Simulation summary

an O vacancy near the interface of SiO2 on Si(001), 1.3 Å into the amorphous SiO2 from interface 1, total charge +1, reaction: Si-H-Si → Si-Si + H on a nearby anion / HISS + transition-state theory with a kT/h prefactor (remark: one path at one site in one model; not checked against measurements) / log10 of the zero-point-corrected forward rate per second (at 125 °C): -17.9 / log10 of the zero-point-corrected forward rate per second (at 400 °C): -5.1
near-interface oxygen vacancy in a-HfO2/a-InGaZnO4, 0.7 Å into the amorphous HfO2 from interface 2, total charge +1, reaction: H in the O vacancy → the vacancy + H on a nearby anion / HSE06 + transition-state theory with a kT/h prefactor (remark: one path at one site in one model; not checked against measurements) / log10 of the zero-point-corrected forward rate per second (at 125 °C): -10.8 / log10 of the zero-point-corrected forward rate per second (at 400 °C): -0.9 / log10 of the zero-point-corrected reverse rate per second (at 125 °C): 8.5 / log10 of the zero-point-corrected reverse rate per second (at 400 °C): 10.5
Si dangling bond (back-bonded to two Ge and one O) near the HfO2/SiO2/Si0.75Ge0.25(001) interface with Si0.75Ge0.25 strained to Si, 0.4 Å into the Si0.75Ge0.25 from interface 4, the lower (001) face of Si0.75Ge0.25 against SiO2, total charge 0, reaction: among the atoms of Si-H + HCl, a step that breaks Si-H, O-H and Hf-Cl and forms Si-Cl and H-H / RPBE + transition-state theory with a kT/h prefactor (remark: one path at one site in one model; a more direct path may be much lower; not checked against measurements) / log10 of the zero-point-corrected forward rate per second (at 125 °C): -8.8 / log10 of the zero-point-corrected forward rate per second (at 400 °C): 0.3
Si dangling bond with two C back-bonds and one N back-bond near the nitridated SiO2/4H-SiC(11-20) interface, 0.6 Å into the 4H-SiC from interface 2, total charge 0, reaction: Si-H → bare Si + H in a nearby bond / RPBE + transition-state theory with a kT/h prefactor (remark: one path at one site in one model; the bonds that change differ from those named; the same calculation in HSE06 missed its lab check) / log10 of the zero-point-corrected forward rate per second (at 125 °C): -23.8 / log10 of the zero-point-corrected forward rate per second (at 400 °C): -8.6 / log10 of the zero-point-corrected reverse rate per second (at 125 °C): 8.8 / log10 of the zero-point-corrected reverse rate per second (at 400 °C): 10.7
Ga DB (As_2O back-bonded) near Al2O3/In0.5Ga0.5As(001) with cation termination, 0.5 Å into the In0.5Ga0.5As from interface 1, the upper cation-terminated (001) face of In0.5Ga0.5As against Al2O3, total charge 0, reaction: Ga• + H2O → Ga-OH + H / RPBE + transition-state theory with a kT/h prefactor (remark: one path at one site in one model; the released atom ends up bonded, not free; the reactants have a lower arrangement; not checked against measurements) / log10 of the zero-point-corrected forward rate per second (at 125 °C): 3.0 / log10 of the zero-point-corrected forward rate per second (at 400 °C): 7.3
an N dangling bond (backed by two Si) near the interface of Si4O5N2 on Si(001), 4.6 Å into the amorphous Si4O5N2 from interface 2, total charge 0, reaction: N-H → bare N + H on a nearby anion / RPBE + transition-state theory with a kT/h prefactor (remark: one path at one site in one model; not checked against measurements) / log10 of the zero-point-corrected forward rate per second (at 125 °C): -18.8 / log10 of the zero-point-corrected forward rate per second (at 400 °C): -5.6 / log10 of the zero-point-corrected reverse rate per second (at 125 °C): 8.1 / log10 of the zero-point-corrected reverse rate per second (at 400 °C): 10.3
three-coordinated Si defect (2 × Si, 1 × O neighbors) near the interface of Si(001) with a SiO2/HfO2 stack, SiO2 next to the Si, 0.5 Å into the Si from interface 4, the lower (001) face of Si against SiO2, total charge 0, reaction: Si-H → bare Si + H in a nearby bond / HISS + transition-state theory with a kT/h prefactor (remark: one path at one site in one model; the bonds that change differ from those named; the same calculation in HSE06 missed its lab check) / log10 of the zero-point-corrected forward rate per second (at 125 °C): -26.0 / log10 of the zero-point-corrected forward rate per second (at 400 °C): -9.9 / log10 of the zero-point-corrected reverse rate per second (at 125 °C): 0.2 / log10 of the zero-point-corrected reverse rate per second (at 400 °C): 5.6
near-interface oxygen vacancy in a-HfO2/a-InGaZn4O7, 6.7 Å into the amorphous InGaZn4O7 from interface 1, total charge 0, reaction: the O vacancy + H2 → 2 H on its cations / RPBE + transition-state theory with a kT/h prefactor (remark: one path at one site in one model; not checked against measurements) / log10 of the zero-point-corrected forward rate per second (at 125 °C): -5.8 / log10 of the zero-point-corrected forward rate per second (at 400 °C): 2.1 / log10 of the zero-point-corrected reverse rate per second (at 125 °C): 5.6 / log10 of the zero-point-corrected reverse rate per second (at 400 °C): 8.8
N dangling bond (backed by two Si and one Ga) near the interface of Si3N4 on the polar faces of GaN, 1.4 Å into the amorphous Si3N4 from interface 1, the Ga face, (0001), of GaN against Si3N4, total charge 0, reaction: N• + H2 → N-H + H / r2SCAN+rVV10 + transition-state theory with a kT/h prefactor (remark: one path at one site in one model; not checked against measurements) / log10 of the zero-point-corrected forward rate per second (at 125 °C): 6.9 / log10 of the zero-point-corrected forward rate per second (at 400 °C): 9.6 / log10 of the zero-point-corrected reverse rate per second (at 125 °C): 8.5 / log10 of the zero-point-corrected reverse rate per second (at 400 °C): 10.5
O vacancy near the interface of amorphous Al2O3 on the (001) surface of bixbyite In2O3, 1.1 Å into the amorphous Al2O3 from interface 2, total charge +1, reaction: H in the O vacancy → the vacancy + H on a nearby anion / HISS + transition-state theory with a kT/h prefactor (remark: one path at one site in one model; an end point may not be fully relaxed; more than one step, with one saddle converged; the path dips below its start; not checked against measurements) / log10 of the zero-point-corrected forward rate per second (at 125 °C): -13.2 / log10 of the zero-point-corrected forward rate per second (at 400 °C): -2.3
an O vacancy near the interface of amorphous HfO2 on amorphous In2O3, 1.3 Å into the amorphous In2O3 from interface 1, total charge +1, reaction: H in the O vacancy → the vacancy + H on a nearby anion / r2SCAN + transition-state theory with a kT/h prefactor (remark: one path at one site in one model; not checked against measurements) / log10 of the zero-point-corrected forward rate per second (at 125 °C): -4.1 / log10 of the zero-point-corrected forward rate per second (at 400 °C): 3.1
intact Zn–O bond near the amorphous Al2O3/amorphous InGa3Zn2O8 interface, 0.5 Å into the amorphous InGa3Zn2O8 from interface 2, total charge 0, reaction: among the atoms of Zn-O + H2O, a step that breaks O-Al, Al-O and O-H and forms In-O, O-Al and O-H / HSE06 + transition-state theory with a kT/h prefactor (remark: one path at one site in one model; a more direct path may be much lower; not checked against measurements) / log10 of the zero-point-corrected forward rate per second (at 125 °C): 7.4 / log10 of the zero-point-corrected forward rate per second (at 400 °C): 9.9 / log10 of the zero-point-corrected reverse rate per second (at 125 °C): 10.6 / log10 of the zero-point-corrected reverse rate per second (at 400 °C): 11.8
Ge dangling bond back-bonded to three O atoms near the GeO2/Ge(001) interface, 3.7 Å into the amorphous GeO2 from interface 2, total charge 0, reaction: Ge-H + H2O → Ge-OH + H2 / RPBE + transition-state theory with a kT/h prefactor (remark: one path at one site in one model; not checked against measurements) / log10 of the zero-point-corrected forward rate per second (at 125 °C): -18.0 / log10 of the zero-point-corrected forward rate per second (at 400 °C): -5.1
SiO2/Si0.75Ge0.25(001) interface with the Si0.75Ge0.25 strained to Si, Si dangling bond (backed by two Si and one Ge, a model of the Pb1 centre) near the interface, 1.0 Å into the Si0.75Ge0.25 from interface 1, total charge 0, reaction: Si-H + HF → Si-F + H2 / r2SCAN+rVV10 + transition-state theory with a kT/h prefactor (remark: one path at one site in one model; the reactants have a lower arrangement; not checked against measurements) / log10 of the zero-point-corrected forward rate per second (at 125 °C): -4.9 / log10 of the zero-point-corrected forward rate per second (at 400 °C): 2.6
Si₂Ge≡Ge• centre near the SiO2/relaxed Si0.5Ge0.5(001) interface, 0.9 Å into the Si0.5Ge0.5 from interface 1, total charge 0, reaction: Ge• + H2 → Ge-H + H / HSE06 + transition-state theory with a kT/h prefactor (remark: one path at one site in one model; the released atom ends up bonded, not free; this method missed its lab check) / log10 of the zero-point-corrected forward rate per second (at 125 °C): -3.1 / log10 of the zero-point-corrected forward rate per second (at 400 °C): 3.7 / log10 of the zero-point-corrected reverse rate per second (at 125 °C): -0.2 / log10 of the zero-point-corrected reverse rate per second (at 400 °C): 5.4
near-interface oxygen vacancy in a-Al2O3/a-InGaZn4O7, 2.1 Å into the amorphous Al2O3 from interface 2, total charge +2, reaction: H in the O vacancy + H on a nearby anion → the vacancy + H2 / HISS + transition-state theory with a kT/h prefactor (remark: one path at one site in one model; not checked against measurements) / log10 of the zero-point-corrected forward rate per second (at 125 °C): -2.9 / log10 of the zero-point-corrected forward rate per second (at 400 °C): 3.8
near-interface oxygen vacancy in a-SiO2/a-InGaZnO4, 0.3 Å into the amorphous SiO2 from interface 1, total charge 0, reaction: the O vacancy + H2 → 2 H on its cations / RPBE + transition-state theory with a kT/h prefactor (remark: one path at one site in one model; may include a change elsewhere in the stack; not checked against measurements) / log10 of the zero-point-corrected forward rate per second (at 125 °C): -1.4 / log10 of the zero-point-corrected forward rate per second (at 400 °C): 4.7 / log10 of the zero-point-corrected reverse rate per second (at 125 °C): -7.8 / log10 of the zero-point-corrected reverse rate per second (at 400 °C): 0.9
near-interface oxygen vacancy in a-Al2O3/a-In3GaZn2O8, 1.3 Å into the amorphous In3GaZn2O8 from interface 1, total charge 0, reaction: the O vacancy + H2 → 2 H on its cations / r2SCAN+rVV10 + transition-state theory with a kT/h prefactor (remark: one path at one site in one model; not checked against measurements) / log10 of the zero-point-corrected forward rate per second (at 125 °C): 5.6 / log10 of the zero-point-corrected forward rate per second (at 400 °C): 8.8 / log10 of the zero-point-corrected reverse rate per second (at 125 °C): -3.1 / log10 of the zero-point-corrected reverse rate per second (at 400 °C): 3.7
dangling bond on a silicon atom with two nitrogen and one oxygen nearest neighbors, in the vicinity of the Si2N2O/Si(001) interface, 3.4 Å into the amorphous Si2N2O from interface 2, total charge 0, reaction: Si-H → bare Si + H on a nearby anion / HSE06 + transition-state theory with a kT/h prefactor (remark: one path at one site in one model; a route with other bond changes is lower; not checked against measurements) / log10 of the zero-point-corrected forward rate per second (at 125 °C): -24.1 / log10 of the zero-point-corrected forward rate per second (at 400 °C): -8.8 / log10 of the zero-point-corrected reverse rate per second (at 125 °C): 9.0 / log10 of the zero-point-corrected reverse rate per second (at 400 °C): 10.8
Si dangling bond with two Si and one O back bonds near the Si(001)/HfO2 interface, 0.4 Å into the Si from interface 1, the upper (001) face of Si against HfO2, total charge 0, reaction: Si-H → bare Si + H on a nearby anion / r2SCAN + transition-state theory with a kT/h prefactor (remark: one path at one site in one model; the same calculation in HSE06 missed its lab check) / log10 of the zero-point-corrected forward rate per second (at 125 °C): -7.9 / log10 of the zero-point-corrected forward rate per second (at 400 °C): 0.8
near-interface oxygen vacancy in a-Al2O3/a-InGaZnO4, 0.6 Å into the amorphous Al2O3 from interface 1, total charge +1, reaction: H in the O vacancy → the vacancy + H on a nearby anion / r2SCAN + transition-state theory with a kT/h prefactor (remark: one path at one site in one model; may include a change elsewhere in the stack; not checked against measurements) / log10 of the zero-point-corrected forward rate per second (at 125 °C): -6.1 / log10 of the zero-point-corrected forward rate per second (at 400 °C): 1.9
near-interface oxygen vacancy in a-ZrO2/a-SiO2, 0.3 Å into the amorphous ZrO2 from interface 1, total charge +1, reaction: H in the O vacancy → the vacancy + H on a nearby anion / HISS + transition-state theory with a kT/h prefactor (remark: one path at one site in one model; may include a change elsewhere in the stack; not checked against measurements) / log10 of the zero-point-corrected forward rate per second (at 125 °C): -14.7 / log10 of the zero-point-corrected forward rate per second (at 400 °C): -3.2
near-interface oxygen vacancy in a-HfO2/a-InGa3Zn2O8, 2.5 Å into the amorphous InGa3Zn2O8 from interface 1, total charge +1, reaction: H in the O vacancy → the vacancy + H on a nearby anion / HSE06 + transition-state theory with a kT/h prefactor (remark: one path at one site in one model; not checked against measurements) / log10 of the zero-point-corrected forward rate per second (at 125 °C): 3.9 / log10 of the zero-point-corrected forward rate per second (at 400 °C): 7.8 / log10 of the zero-point-corrected reverse rate per second (at 125 °C): 4.9 / log10 of the zero-point-corrected reverse rate per second (at 400 °C): 8.4
near-interface oxygen vacancy in a-HfO2/a-SiO2, 5.5 Å into the amorphous HfO2 from interface 1, total charge +1, reaction: H in the O vacancy → the vacancy + H on a nearby anion / HISS + transition-state theory with a kT/h prefactor (remark: one path at one site in one model; not checked against measurements) / log10 of the zero-point-corrected forward rate per second (at 125 °C): -25.2 / log10 of the zero-point-corrected forward rate per second (at 400 °C): -9.4